crystal & symmetry & functional & result \\
\hline
PtRh2O4 & Pmn21 & r2SCAN meta-GGA & net magnetization 0.1 μ_B/atom \\
Al1 Os3 Sc2 & P6₃/mmc, no. 194 & r2SCAN meta-GGA & volume per atom 16 Å³/atom \\
Cs3 H1 Pt1 & Pm3̄m, no. 221 & r²SCAN+rVV10 & ρ 5.82 g/cm^3; energy relative to competing phases 142 meV per atom; E_coh 2.25 eV atom⁻¹ \\
Mg1 Na1 P1 & P4/nmm, no. 129 & r2SCAN meta-GGA & net magnetization 0.0 μ_B/atom \\
Au2ICl & Cmm2 & HSE06 hybrid DFT & calculated bandgap 2.0 eV \\
As1 Mg1 Rb1 & P4/nmm, no. 129 & r2SCAN meta-GGA & formation energy -0.8 eV atom⁻¹ \\
Ti3B2N2 & R-3m & DFT (PBE) & net magnetization 0.0 μ_B/atom \\
K4 S7 Sb2 & Fmm2, no. 42 & HSE06 hybrid DFT & calculated bandgap 2.7 eV \\